Computed values

BaSr, slab model of the (10-10) surface, ≈11 Å thick, Ba → Eu substitution at the outermost Ba sites by HSE06 → density of electronic states g(E) within roughly 0.2 eV on either side of the Fermi level 0.985 states/eV per atom, DOS spin polarization near EF 5.64 %, maximum site-projected spin moment 7.300 μ_B
YScIrNi (F-43m), (110) face, 6.9 Å thick film by v2-sregTM (remark: doubtful) → density of electronic states g(E) within roughly 0.2 eV on either side of the Fermi level 0.772 states/eV per atom
MgScPd4Sn2 (R-3m) by r²SCAN → density of electronic states g(E) within roughly 0.2 eV on either side of the Fermi level 0.411 states/eV per atom
Sc2NiIn2Sn4 (Cmmm), (100) face, 8.5 Å thick film by r²SCAN+rVV10 → density of electronic states g(E) within roughly 0.2 eV on either side of the Fermi level 0.616 states/eV per atom
Y2PdAuAl4 (Amm2), (010) surface, 8.7 Å film by PBEsol → density of electronic states g(E) within roughly 0.2 eV on either side of the Fermi level 0.530 states/eV per atom
RuO2 (C2/m) by HSE03 → density of electronic states g(E) within roughly 0.2 eV on either side of the Fermi level 0.358 states/eV per atom
Zr2MoCu, slab model of the (110) surface, ≈7 Å thick, Cu → Ni substitution at the outermost Cu sites by LDA → density of electronic states g(E) within roughly 0.2 eV on either side of the Fermi level 1.263 states/eV per atom
CeSn (P63/mmc), (10-10) face, 15.1 Å thick film by BEEF-vdW → density of electronic states g(E) within roughly 0.2 eV on either side of the Fermi level 3.689 states/eV per atom
Ba4AgIn (P4/mmm), (101) surface, 15.9 Å film by HSE06 → density of electronic states g(E) within roughly 0.2 eV on either side of the Fermi level 0.912 states/eV per atom
Ca3Pd2 (P4/mbm) by r²SCAN → density of electronic states g(E) within roughly 0.2 eV on either side of the Fermi level 0.368 states/eV per atom
Ti7Nb3 (C2/m) by PBEsol → density of electronic states g(E) within roughly 0.2 eV on either side of the Fermi level 1.624 states/eV per atom
V5Mn6Ge (Cmmm), (010) face, 18.1 Å thick film by PBEsol (remark: doubtful) → density of electronic states g(E) within roughly 0.2 eV on either side of the Fermi level 0.752 states/eV per atom, DOS spin polarization near EF -16.19 %, maximum site-projected spin moment 1.495 μ_B
Ca3Cu2Al7 (C2/m), (100) face, 9.0 Å thick film by PBEsol → density of electronic states g(E) within roughly 0.2 eV on either side of the Fermi level 0.478 states/eV per atom
Hf2Co2Zn, slab model of the (010) surface, ~10 Å thick, indexed on the ordered crystal's axes, outermost Co replaced by Fe by HSE06 → density of electronic states g(E) within roughly 0.2 eV on either side of the Fermi level 0.400 states/eV per atom, DOS spin polarization near EF 23.69 %, maximum site-projected spin moment 2.902 μ_B
Zr2C (R-3m), (11-20) surface, 6.6 Å film by PBEsol → density of electronic states g(E) within roughly 0.2 eV on either side of the Fermi level 1.058 states/eV per atom
La2AuZnSi2 (P-6m2), (11-20) face, 10.6 Å thick film by r²SCAN+SOC → density of electronic states g(E) within roughly 0.2 eV on either side of the Fermi level 0.607 states/eV per atom
FeCo4Ge (C2/m), (110) surface, 12.6 Å film by PBEsol → density of electronic states g(E) within roughly 0.2 eV on either side of the Fermi level 1.100 states/eV per atom, DOS spin polarization near EF -56.07 %, maximum site-projected spin moment 2.398 μ_B
Mg3La2Pd2, slab model of the (100) surface, around 14 Å in thickness, indices relative to the ordered structure's axes by HSE06 → density of electronic states g(E) within roughly 0.2 eV on either side of the Fermi level 0.445 states/eV per atom
Ir2Co (C2/m), (100) face, 14.0 Å thick film by HSE06 → density of electronic states g(E) within roughly 0.2 eV on either side of the Fermi level 0.562 states/eV per atom, DOS spin polarization near EF -15.38 %, maximum site-projected spin moment 2.378 μ_B
Au2Sn (I4/mmm), (101) surface, 13.6 Å film by LDA → density of electronic states g(E) within roughly 0.2 eV on either side of the Fermi level 0.344 states/eV per atom
Au3Ag2Zn2 (C2/m), (001) face, 18.9 Å thick film by r²SCAN+D3(BJ)-ATM+SOC → density of electronic states g(E) within roughly 0.2 eV on either side of the Fermi level 0.302 states/eV per atom
CaCuAl (I4/mmm), (100) surface, 4.3 Å film by optB88-vdW → density of electronic states g(E) within roughly 0.2 eV on either side of the Fermi level 0.760 states/eV per atom
Au5Sn4 (I4/m), (001) face, 8.1 Å thick film by r²SCAN (remark: doubtful) → density of electronic states g(E) within roughly 0.2 eV on either side of the Fermi level 0.382 states/eV per atom
AgMnSe2 (P-3m1), (10-10) face, 6.5 Å thick film by PBEsol → density of electronic states g(E) within roughly 0.2 eV on either side of the Fermi level 0.338 states/eV per atom, DOS spin polarization near EF 98.76 %, maximum site-projected spin moment 3.772 μ_B